Formula & Case & Theory & Remark & Quadrupole interaction constant C_Q of the ⁷¹Ga nucleus [MHz] & Quadrupolar asymmetry parameter η$_{Q}$ \\
\hline
InGaZnO$_{4}$ quenched into the amorphous state at 3 K ps⁻¹ & Ga atom (bonded to 4 O; 3.61 Å from the defect) at interstitial H (charge -1; as H on metal; nearest metals Zn at 1.7 Å, In at 1.8 Å, In at 2.8 Å, Ga at 3.3 Å and Zn at 3.5 Å) & DFT-r2SCAN & such values missed their lab check; a learned potential made the glass; usually not the lowest form at this charge & 14.7 & 0.62 \\
amorphous In-Ga-Zn-O (In:Ga:Zn = 2:2:1) & Ga atom (neighbours O at 1.82, 1.83, 1.85 and 1.96 Å; nearest metal Zn at 2.89 Å; 2.39 Å from the defect) at interstitial H (charge +1; as a hydroxyl; nearest metals Ga at 2.4 Å, Ga at 2.4 Å, In at 2.9 Å, In at 3.1 Å and Ga at 3.1 Å) & DFT-r2SCAN & such values missed their lab check; a learned potential made the glass & 26.3 & 0.34 \\